compound & space group & method & volume [Å³ per atom] \\
\hline
MgZr5N6 & C2/m & r2SCAN+rVV10 & 11.7 \\
monoclinic CsNa2AsO4 & #11 & r2SCAN+rVV10 & 16.7 \\